Simulation summary

With RPBE, we obtain for orthorhombic RhPt2(131) (Cmcm) a RPBE adsorption energy of O of 0.86 eV, a RPBE E_ad(OH) of 0.54 eV and a RPBE adsorption energy difference ΔE_O − ΔE_OH of 0.32 eV.
Calculations on trigonal KHf10O2N9 (P-3m1) with r2SCAN meta-GGA yield a crystal density of 12.47 g/cc, a formation energy ΔE_cp relative to the most competing phases of 48 meV atom⁻¹, an E_coh of 7.24 eV atom⁻¹ and an electronic DOS g(E_F) of 0.18 per eV per atom.
Calculations on cubic Be3WN4 (P-43m) with G0W0 from r2SCAN (with r2SCAN's spin-orbit coupling added) yield a theoretical minimum direct band gap (G0W0+SOC) of 4.62 eV and a theoretical energy of the minimum direct gap above E_g in G₀W₀ with SO coupling of 0.09 eV.
Calculations on Nb4IrB4 (Immm) with r2SCAN meta-GGA yield a V/N of 11.7 Å^3/atom.
With r2SCAN+U+rVV10, we obtain for Tl2Cu3SnO6 (P-3m1) a V/N of 14.8 Å^3/atom.
With r2SCAN meta-GGA, we obtain for Heusler ScPd2In a theoretical E_g of 0.00 eV.
Calculations on orthorhombic K2Mg2Te3 (Cmme) with HSE06 hybrid DFT yield a theoretical smallest direct gap of 2.97 eV.
With r2SCAN+rVV10, we obtain for CrB-type YSi (Cmcm) (rich: Si) a surface energy of the most stable facet and termination in the Si-rich limit of 1.24 J/m² and a work function Φ for the most stable facet and termination at the Si-rich limit of 2.43 eV.
Calculations on tetragonal BaZr12C9O6 (P4/mmm) with r2SCAN meta-GGA yield a V/N of 13.7 Å^3/atom.
With r2SCAN meta-GGA, we obtain for orthorhombic Ti3O(310) (Cmmm) a γ_surf of 2.39 J/m².
With r2SCAN meta-GGA, we obtain for hexagonal Mg2Ti3N2(0001) (P63/mmc) (remark: on (0001), next to Mg) an E_ads(dissociated H2O, adjacent fragments, r2SCAN) of -2.30 eV.
With r2SCAN+rVV10, we obtain for cubic K2Pb2Te3(111) (I213) (remark: perhaps lowered by a distortion) a γ_surf of 0.36 J/m².
Calculations on hexagonal ZnMoN2 (P63mc) with r2SCAN meta-GGA yield a theoretical E_g of 0.07 eV.
Calculations on hexagonal InGa3Sb3As (P63mc) with HSE06 hybrid DFT yield a theoretical E_g of 0.26 eV.
Calculations on rhombohedral Hf4C3N (R-3m) with r2SCAN meta-GGA yield a magnetization M of 0.00 μB per atom.
Calculations on neutral V_O in rhombohedral Na2NiIrO6 (R3) (O-rich limit) with r2SCAN+U yield a ΔE_f of 1.45 eV.
Calculations on orthorhombic Ca2ZnGa (Pmc21) with r2SCAN meta-GGA yield a bulk modulus of 38 GPa.
With r2SCAN meta-GGA, we obtain for tetragonal LaFe4P2(221) (P42/mnm) a γ_surf of 1.37 J/m².
With r2SCAN meta-GGA, we obtain for tetragonal Ti3Os5Ge2 (I4/m) a formation enthalpy of -0.52 eV atom⁻¹.
Calculations on rhombohedral NaSr2Zr5Zn14 (R3m) with r2SCAN+rVV10 yield a crystal density of 5.87 g/cc, a formation energy ΔE_cp relative to the most competing phases of 35 meV atom⁻¹, an E_coh of 2.96 eV atom⁻¹ and an electronic DOS g(E_F) of 0.44 per eV per atom.
With HSEsol, we obtain for triclinic MgAg7BeIn23As16Se16 (P1) a crystal density of 5.64 g/cc and a formation energy ΔE_cp relative to the most competing phases of 23 meV atom⁻¹.
With r2SCAN meta-GGA, we obtain for the (101) surface of Pb16HgZr15O48 (P1) (remark: perhaps lowered by a distortion) a γ_surf of 0.85 J/m².
Calculations on monoclinic Li2Sr2ScGaN4 (P21) with r2SCAN meta-GGA yield a theoretical E_g of 2.55 eV.
Calculations on orthorhombic LaPd4B(101) (Pnma) with r2SCAN meta-GGA yield a γ_surf of 1.41 J/m².
With G0W0 from r2SCAN, we obtain for trigonal Cd(OH)Cl (P-3m1) a one-shot GW band gap of 4.44 eV.
With r2SCAN+U, we obtain for triclinic CaCdMn11Al7Si11O44(AsO4) (P1) a V/N of 10.1 Å^3/atom.
Calculations on tetragonal Zr2As(100) (I4/mmm) with r2SCAN+rVV10 yield a vacuum work function of 3.55 eV.
Calculations on tetragonal CaMg(CO3)2 (P-4n2) with r2SCAN meta-GGA yield a formation enthalpy of -2.26 eV atom⁻¹. Measurements on CaMg(CO3)2 (dolomite, R-3) find a formation enthalpy of -2324.5 kJ/mol (298 K).
With r2SCAN+rVV10, we obtain for triclinic CaU2O2Cl10(001) (P-1) a semilocal IP of 8.30 eV and an E_vac − E_CBM (semilocal DFT) of 6.48 eV.
Calculations on tetragonal Os2Al3 (I4/mmm) with r2SCAN meta-GGA yield a formation enthalpy of -0.56 eV atom⁻¹.
Calculations on orthorhombic CaLaGa3O7 (Cmm2) with r2SCAN meta-GGA yield a V/N of 13.9 Å^3/atom.
With r2SCAN+rVV10, we obtain for Ag3TaF8 (P1) a magnetization M of 0.00 μB per atom.